Computed values

Task: estimate the SevenNet-0 (machine-learned potential) result for Y6As5S (#12) (+3% biaxial strain in the (001) plane).
Answer: total energy per atom referenced to zero strain 14.74 meV per atom and half-trace of the in-plane stress tensor (compression negative) 3.143 GPa

Task: estimate the WC result for TiGa2 (#65) (+2.4% uniaxial strain along [010], other dimensions held).
Answer: computed electronic band gap 0.00 eV